Co (P6_3/mmc, hexagonal), phosphorus diffusing interstitially, FM state, at the energy maximum along the 3D migration path, P 9-fold coordinated to Co; RPBE; minimum P-Co distance 1.96 Å; distance from P to the nearest ideal Co lattice site 1.45 Å; P jump distance 2.03 Å